Computed values

PBEsol at r²SCAN's lattice run on monoclinic ZrO2 [P21/c], Mg on Zr's site, charge 0, C1 symmetry finished: interatomic distance d_Mg–O from the defect Mg, averaged over 4 adjacent O atoms = 2.084 angstrom, O–O bond length at the defect = 1.477 angstrom